{"formula": "Ta16Ba13O48", "sg": "P4/mmm, No. 123", "xc": "r²SCAN", "bulk modulus [GPa]": 202}
{"formula": "Eu6ClF13", "sg": "P21/m, No. 11", "xc": "r²SCAN", "bulk modulus [GPa]": 74}
{"formula": "RbLi3Sc2Sb2Te2", "sg": "R3m", "xc": "r2SCAN+rVV10", "bulk modulus [GPa]": 40}
{"formula": "SnHfRh2", "sg": "P63/mmc, No. 194", "xc": "r²SCAN", "bulk modulus [GPa]": 183}